First-principles data

low-density amorphous structure of InGaZnO₄ at 4.75 grams per cubic centimetre, In atom (bonded to 5 O; 3.50 Å from the defect) at interstitial H (charge -1; as a hydroxyl; nearest metals Zn at 2.5 Å, In at 2.6 Å, Zn at 2.6 Å, In at 3.0 Å and Zn at 3.0 Å) by r²SCAN (remark: such values missed their lab check, which had only other elements; a learned potential made the glass; it may ionize in a larger cell; metals trap two of the electrons, and in HSE06 such forms are almost never as stable as charge +1) => ¹¹⁵In quadrupolar coupling constant C_Q -79 MHz, electric-field-gradient (EFG) asymmetry η 0.67